We ran LDA on WS3 (P4/nmm) (remark: doubtful: it includes the strain energy of another functional's geometry) and found that its formation energy is -0.16 eV/atom. When HfTi3Si3Ge (Pm) is calculated with PBEsol, the V/N is 15.4 A^3/atom. When ZrTi3O8 (P2/m, monoclinic) (biaxially strained by -1% in the (010) plane) is calculated with HSE06, the calculated bandgap energy is 3.55 eV. We ran TPSS on VReS2Se2 (P3m1) (on the lattice of TaReS2Se2) and found that its spin polarisation near the Fermi level is -21.22 % and its maximum site-projected spin moment is 0.603 μB.